Simulation summary

monoclinic O₂Zr, Fe interstitial defect (Feᵢ), in the lowest form on its migration path by HSE06 (remark: a rival form or path lies close; the supercell may bias an open shell's anisotropy; not checked against measurements) => minimum principal component of the elastic dipole tensor, charge state +3, Fermi level at the valence band maximum (positive for expansion) 3.2 eV, median eigenvalue of Pij for q = +3 and EF = Ev (positive = lattice expansion) 12.5 eV, largest principal value of the elastic dipole tensor in charge state +3 with the Fermi level at the VBM (positive for lattice expansion) 17.2 eV
Pca2₁ ZrO₂ with 12.5% Ce on the cation sites, (111) film at -2% biaxial strain, one quasi-random Zr28Ce4O64 cell, uniform polarization reversal through the tetragonal structure by r2SCAN (remark: not checked against measurements) => energy barrier to polarisation reversal, ΔEb 21.7 meV per formula unit, ΔE between final and initial polarization states, E_final − E_initial, with dopants kept on their original sites 9.8 meV per formula unit, spontaneous polarization Ps (half the switched charge along c) 48.7 μC/cm²
Ga on Ru's site in amorphous Ru37Ta37N26, mean over sites by RPBE on r²SCAN geometries (remark: not checked against measurements; a learned potential made the glass; some hops end in hardly any well; only 1 site gave a value; sites were chosen for an easy hop of the host's atom) => vacancy exchange barrier with a neighboring Ru vacancy 0.71 eV
(Li, Ta)-codoped AlN in the rocksalt structure (8.33% and 8.33% of cation sites, respectively), stress-free, one quasi-random Al40Li4Ta4N48 cell by HSE06 on r²SCAN+rVV10 geometries (remark: this method missed its lab check) => calculated E_gap (counting any defect levels) 2.36 eV
Si (Fd-3m), interstitial H at the Frank partial of vacancy type, Burgers vector 1/3⟨111⟩, line along ⟨110⟩, fault plane (111), core structure: 5/7 ring, with every atom fourfold, one defect per 15.4 Å of line by HSE06 on r²SCAN geometries (remark: the same calculation in r2SCAN missed its lab check) => dislocation binding energy with the Fermi level at the middle of the band gap, positive if attractive, defect charge +1 in the bulk and 0 at the dislocation core 0.72 eV, defect–dislocation interaction energy at defect charge q = +1, with attraction counted as positive 0.70 eV, defect–dislocation interaction energy at defect charge q = -1, with attraction counted as positive 1.08 eV
pristine Mo(110) after an uptake of 1.2 Br atoms nm⁻², recoil ejection of Br from the surface, kick along the outward normal to the Br atom, which has 3 Br-Mo bonds to the surface and is outermost, 0.84 nm² cell at 0 K by r2SCAN (remark: this method missed its lab check on differences between elements' cohesive energies) => energy to remove a neutral Br atom to infinity without relaxation 4.12 eV
Rh (Fm-3m), brittle cleavage along a (111) sheet of Fe solutes occupying Rh lattice sites, 4.0 Fe per nm² or 1 per 4 primitive cells of the plane, neutral cell, cut between atomic planes 2.19 Å apart by r²SCAN+rVV10 on r²SCAN geometries (remark: not checked against measurements; r2SCAN probably overstates the clean faces' magnetism) => relaxed W_sep (total for the two surfaces) 5.30 J/m^2
β-Ga2O3 (C2/m), Sr on Ga's site, charge +1, spin 1, on the Ga site with 6 O at a mean 2.00 Å, about Cs symmetry, nucleus: O with 2 Ga at 1.89 to 2.07 Å and 1 Sr at 2.39 Å, with the most spin, mean of 2 alike by r²SCAN on HSE06 geometries (remark: a lower, rearranged state exists; in a test radical the isotropic part was over 25% off the all-electron value) => isotropic ¹⁷O HFCC -54.8 MHz, anisotropic ¹⁷O hyperfine coupling constant b (A∥ = a + 2b) -43.6 MHz
amorphous Ga-Zn oxide (Ga:Zn = 5:1), O atom (bonded to 2 Ga and 1 Zn; 3.52 Å from the defect) at an O vacancy holding one H (charge -1; as H on metal; the missing O was bonded to 2 Ga and 2 Zn; nearest metals Zn at 1.6 Å, Ga at 1.8 Å, Ga at 2.1 Å, Zn at 2.2 Å and Ga at 3.2 Å) by r2SCAN (remark: such values missed their lab check; a learned potential made the glass; metals trap two of the electrons) => oxygen-17 quadrupolar coupling C_Q -2.45 MHz, electric field gradient asymmetry parameter 0.82
amorphous In-Ga-Zn-O (In:Ga:Zn = 2:3:1), O atom (neighbours Ga at 1.89 Å (which has 4 O), Zn at 1.93 Å (3 O), In at 2.24 Å (5 O), In at 2.32 Å (5 O); 3.08 Å from the defect) at an O vacancy with one H 6.0 Å away (charge -1; as H on metal; the missing O was bonded to 1 In and 2 Ga; the metals nearest to the vacant site are In at 2.0 Å, Zn at 2.3 Å, Ga at 2.5 Å, Ga at 3.0 Å and In at 3.1 Å) by r2SCAN (remark: such values missed their lab check; a learned potential made the glass; it may ionize in a larger cell; metals trap two of the electrons, and in HSE06 such forms are almost never as stable as charge +1; the sign means little, as η is near 1) => oxygen-17 quadrupolar coupling C_Q 2.70 MHz, electric field gradient asymmetry parameter 0.94
α-quartz GeO₂, Y-on-Ge substitution (YGe), net spin 1 μB at charge 0 and 0 μB at charge -1 by HISS (remark: the same atoms are lower as another defect; such values missed their lab check) => ΔE_rel at q = 0, initial geometry q = -1 1.51 eV, ΔE_rel at q = -1, initial geometry q = 0 2.15 eV
ZnSnO₃ in the amorphous state, reaction Zn-O + H2O → Zn-OH + H-O of one molecule with one Zn-O bond, at one 2.01 Å bond picked for a low transition state, with the attacked Zn bonded to 4 O, and the leaving O to 2 Sn and 1 Zn at angles of 98° and 132° to the bond, at the transition state by r²SCAN+rVV10 (remark: a learned potential made the glass; other bonds change too) => imaginary frequency (rest of the glass fixed) 407 cm⁻¹, Zn–O distance for the scissile bond (attacked to departing atom) 3.40 Å, Zn(attacked)–O(molecule) distance 1.99 Å, O(molecule)–H(transferred) distance 2.20 Å, d(O_leaving–H_transferred) 0.97 Å
solid Gd(C5Me5)2(C6H8N) (C6H8N has SMILES Cc1ccc(C)[n-]1), molecular crystal, space group P21/c, 4 formula units per primitive cell, hypothetical packing copied from the Y analogue by PBE0-D4//rev-vdW-DF2 (remark: the same calculation in rev-vdW-DF2 missed its lab check on differences between like compounds) => E_sub (no ZPE or thermal corrections) 125.0 kJ mol⁻¹, ΔH_sub(298 K) estimated as ΔE_static − 2RT 120.1 kJ mol⁻¹, change in D4 dispersion energy on sublimation (static, gas minus crystal) 145.4 kJ mol⁻¹
otherwise uncovered (110) surface of InP, reaction SiH3* → SiH2* + H* (decomposition of an adsorbed fragment; the group's H moves to a surface P atom that is three or more bonds from its site, and its Si atom bonds to a surface In atom that is two bonds from its site) at two bonded surface atoms (In-SiH3 and P-H), 1.47 nm² cell by RPBE//r²SCAN+rVV10 (remark: r2SCAN+rVV10 missed its lab check on barriers) => E_act 1.43 eV, activation energy for the back reaction 0.77 eV
amorphous SiO₂ with 4.1 OH groups/nm², surface O atom (bonded to Si, and to Si of the adsorbate; 0.3 Å below the adsorbate-free surface's top heavy atom; one of 2 alike) beside the adsorbed product of the step O-H* + O-SiI3* → (O)2SiI2* + HI (earlier: SiI4 binds at O-H and loses I as HI), coverage 0.69 per nm² by r²SCAN+rVV10 (remark: one small patch, and a learned potential made the glass; the surface is metastable, as it has a lower form; the product may have lower forms) => r(O-Si) 1.63 Å, O–Si bond length to the adsorbate 1.63 Å
O vacancy with added NH near the interface of amorphous HfO₂ on amorphous InGaZn₄O₇, 0.2 Å into the amorphous HfO2 from interface 1 by HSE06 (remark: one site in one model; the passivant doesn't stay bonded at the defect; the defect moves or rebonds away from this site) => total spin moment in charge state +5 1 μ_B, largest Hirshfeld atomic magnetic moment, on N, in charge state +5 0.52 μ_B